Calculated properties

| Compound | Symmetry | Case | Theory | Remark | Result |
|---|---|---|---|---|---|
| tetragonal STO | - | Al_Ti center, charge +1, spin 1, about C1 symmetry, nucleus: Ti with 6 O at 1.84 to 2.14 Å, 2.14 Å from the atom with the most spin, mean of 2 alike | PBEsol on HSE06 geometries | some of the distortion may be the host's own | isotropic ⁴⁷Ti hyperfine coupling a 0.87 MHz; axial ⁴⁷Ti hyperfine coupling b (A∥ = a + 2b) -0.04 MHz; quadrupole coupling eQVzz/h of ⁴⁷Ti 8.17 MHz; net spin on the atom (in its Voronoi cell) -0.016 electrons |
| rutile TiO2 | P42/mnm | Ga on Ti's site, charge +1, spin 1, about Cs symmetry, nucleus: Ti with 6 O at 1.84 to 2.13 Å, 2.13 Å from the atom with the most spin, mean of 2 alike | r²SCAN on HSE06 geometries | in a test radical the isotropic part was over 25% off the all-electron value | isotropic ⁴⁷Ti hyperfine coupling a 2.02 MHz; axial ⁴⁷Ti hyperfine coupling b (A∥ = a + 2b) -0.11 MHz |
| monoclinic hafnia | - | (Ti_Hf + Vac_O) complex, charge -1, spin 1/2, on the O site with 3 Hf at a mean 2.08 Å, about C1 symmetry, nucleus: Ti with 6 O at 2.04 to 2.41 Å, part of the defect and with the most spin | PBEsol on HSE06 geometries | transition-metal guests' couplings missed their lab check; much of the isotropic part may be the PAW potential's error; the orbital term is left out, and may be large | isotropic ⁴⁷Ti hyperfine coupling a 19.0 MHz |
| 4H-SiC | P63mc | interstitial Ti, 4H polytype, charge +1, spin 3/2, about C3v symmetry, nucleus: Ti with 6 C at 2.12 to 2.34 Å and 6 Si at 2.22 to 2.47 Å, part of the defect and with the most spin | HSE06 hybrid DFT | transition-metal guests' couplings missed their lab check; much of the isotropic part may be the PAW potential's error; the orbital term is left out, and may be large | isotropic ⁴⁷Ti hyperfine coupling a 18.5 MHz |